Task: estimate the r²SCAN+rVV10 result for wurtzite GaN with Ti on 18.8% of the cation sites and compensating vacancies on 6.25% of the cation sites (stress-free, one quasi-random Ga36Ti9N48 cell).
Answer: density 5.443 g/cm³, effective polar phonon frequency normal to the c axis 550 cm^-1 and effective polar phonon frequency along c 499 cm^-1

Q: What does r²SCAN+rVV10 give for wurtzite GaN with oxygen substituted on 12.5% of anion sites and a compensating cation-vacancy concentration of 4.17% of cation sites (Ga46N42O6 supercell, zero stress)?
A: The density is 5.971 g/cm³, the effective polar phonon frequency normal to the c axis is 543 cm^-1 and the effective polar phonon frequency along c is 509 cm^-1.

Task: estimate the PBEsol result for amorphous Cu65Si35 (melt-quenched) (remark: a learned potential made the glass).
Answer: density 6.74 g/cm³

Q: What does r²SCAN+rVV10 give for O-deficient, Y-doped monoclinic Hf0.5Zr0.5O2 (P21/c), 12.5% of cation sites holding Y and 3.12% of O sites empty for charge neutrality (lattice-matched to the polar phase's (111) plane under +2% biaxial strain, own minimum-energy orientation, cation disorder from a single Hf14Zr14Y4O62 SQS)?
A: The density is 7.744 g/cm³ and the effective frequency of the polar phonons is 332 cm^-1.

Q: What does r²SCAN+rVV10 give for tetragonal (P42/nmc) Hf0.5Zr0.5O2 with Al on 6.25% of the cation sites and compensating vacancies on 1.56% of the O sites (clamped to the polar phase's (001) plane at -1% biaxial strain, in its own lowest orientation, one quasi-random Hf15Zr15Al2O63 cell)?
A: The density is 8.104 g/cm³ and the effective frequency of the polar phonons is 181 cm^-1.

Q: What does rev-vdW-DF2 give for solid Ru(tfac)2(CO)2 (ordered model of a disordered molecular solid, P-1 symmetry, primitive-cell Z = 2)?
A: The density is 1.958 g/cm³ and the lowest optical phonon frequency ω_opt(Γ) is 16 cm^-1.

Task: estimate the PBEsol result for randomly placed Rh atoms on Si sites in Rh2Si [Pnma] (6.2 per 100 lattice sites, or 19% of the Si sites) (remark: the perfect host distorts too).
Answer: density 10.5 g/cm³ and ΔV/V_0 vs. the defect-free crystal with equal site count (uncertainty ≥ 0.5 percentage points) 1.2 %

Q: What does r²SCAN+rVV10 give for Ta3N5 in the amorphous state (remark: a learned potential made the glass)?
A: The density is 10.28 g/cm³.

Task: estimate the r²SCAN+rVV10 result for monoclinic (P21/c) Hf0.5Zr0.5O2 with Mg on 3.12% of the cation sites and compensating vacancies on 1.56% of the O sites (clamped to the polar phase's (111) plane at 0% biaxial strain, in its own lowest orientation, one quasi-random Zr16Hf15MgO63 cell) (remark: the monoclinic phase is strongly distorted).
Answer: density 7.629 g/cm³ and effective frequency of the polar phonons 269 cm^-1

Task: estimate the rev-vdW-DF2 result for solid Co(hmds)(tmeda)(C4H14NSi2) (C4H14NSi2 has SMILES C[SiH](C)[N-][SiH](C)C) (crystalline molecular solid of P21 symmetry, 2 formula units per primitive unit cell).
Answer: density 1.169 g/cm³ and length of the crystallographic unique axis 14.617 Å

Q: What does r²SCAN+rVV10 give for O-deficient, Sc-doped monoclinic Hf0.25Zr0.75O2 (P21/c), 6.25% of cation sites holding Sc and 1.56% of O sites empty for charge neutrality (cell and ions relaxed to zero stress, single Zr23Hf7Sc2O63 SQS cell)?
A: The density is 6.624 g/cm³ and the effective frequency of the polar phonons is 349 cm^-1.

Q: What does r²SCAN+rVV10 give for tetragonal (P42/nmc) HfO2 with Sn on 3.12% of the cation sites and uncompensated vacancies on 1.56% of the O sites (stress-free, one quasi-random Hf31SnO63 cell)?
A: The density is 10.446 g/cm³.